| formula | symmetry | theory | bulk modulus [GPa] |
|---|---|---|---|
| B6 N20 Sr21 | P1, #1 | r²SCAN | 62 |
| O6 Rh3 Sr1 | C2/m, #12 | r²SCAN | 97 |
| Al4 Ba1 Cu9 | R-3m, #166 | r²SCAN | 93 |
| Bi2 Ni1 Ti4 | I4/mcm, #140 | r²SCAN | 89 |
| K2SnCl4 (potassium tetrachlorostannate(II)) | Cc, #9 | r2SCAN+rVV10 | 18 |
| BaPrAlTiO6 | P4mm | r²SCAN | 191 |
| Ba1 Ca4 Te5 | C2/m, #12 | r2SCAN+rVV10 | 39 |
| C2 Hf2 N1 Nb1 | Immm, #71 | r²SCAN | 277 |